Simulation summary

| formula | symmetry | method | result |
|---|---|---|---|
| intermetallic LaPd6Au5 | Immm | r²SCAN | unscreened free-electron (Drude) plasma energy 3.93 eV; lowest principal unscreened plasma frequency 3.47 eV; plasmonic FOM (−Re ε/Im ε) at 633 nm 0.12; α_s (opaque sample) 42 %; T_vis of a 10 nm film 25 %; spectral width of the indefinite-permittivity range 0.00 eV |
| potassium strontium iridium hydride KSr2IrH8 | P-3m1 | r²SCAN | calculated E_gap 2.3 eV |
| intermetallic Pd2Au5Ga | Pbam | r²SCAN | shortest Pd–Ga bond length 2.59 Å; shortest Au–Ga bond length 2.74 Å; shortest Au–Au bond length 2.79 Å |
| La2NI3 | C2/m | r²SCAN+rVV10 | electric field gradient (EFG) V_zz at nitrogen nuclei 1.93 ×10²¹ V/m²; (V_xx − V_yy)/V_zz at the N site 0.23; N quadrupolar coupling magnitude 0.954 MHz; highest ν_NQR(N) 0.772 MHz |
| palladium gold selenide Pd7AuSe2 | I4/mmm | r²SCAN | imaginary part of the dielectric constant due to interband transitions at 0.5 eV 75; imaginary part of the dielectric constant due to interband transitions at 0.75 eV 49; imaginary part of the dielectric constant due to interband transitions at 1 eV 28; imaginary part of the dielectric constant due to interband transitions at 1.25 eV 27; imaginary part of the dielectric constant due to interband transitions at 1.5 eV 23; imaginary part of the dielectric constant due to interband transitions at 2 eV 21 |
| SnP4O12 | C2/c | HSE | calculated E_gap 5.0 eV |
| lithium actinium silver germanide LiAcAgGe2 | I-4m2 | r²SCAN | imaginary part of the dielectric constant due to interband transitions at 0.5 eV 12; imaginary part of the dielectric constant due to interband transitions at 0.75 eV 19; imaginary part of the dielectric constant due to interband transitions at 1 eV 24; imaginary part of the dielectric constant due to interband transitions at 1.25 eV 20; imaginary part of the dielectric constant due to interband transitions at 1.5 eV 19; imaginary part of the dielectric constant due to interband transitions at 2 eV 12 |
| intermetallic Y3Cu2In9 | Immm | r²SCAN | spectral width of the indefinite-permittivity range 0.00 eV; mean interband ε″ (800–2500 nm) 45 |
| intermetallic MgSn | Pmmn | r²SCAN | shortest Mg–Sn bond length 3.01 Å |
| YPd4Ge12 | Im-3 | r²SCAN | unscreened free-electron (Drude) plasma energy 3.49 eV; lowest plasmon excitation energy 16.91 eV; α_s (opaque sample) 35 %; T_vis of a 10 nm film 15 %; mean interband ε″ (800–2500 nm) 53 |
| intermetallic TaCo2Rh | P4/mmm | r²SCAN | worst-axis ρ_0λ 14.5 ×10⁻¹⁶ Ω m²; spin polarization of the current -44 % |
| LiTl2CuS2 | Ibam | r²SCAN+rVV10 | shortest Cu–S bond length 2.39 Å; shortest Li–S bond length 2.41 Å; shortest Tl–S bond length 3.08 Å |